Calculated properties

[SevenNet-0 (machine-learned potential)] trigonal Cd₂AsBr (P3m1, No. 156): B_0 = 12 GPa
[PBEsol] tetragonal Mo₂Ti₂CN (I4̄m2, No. 119): theoretical E_g = 0.00 eV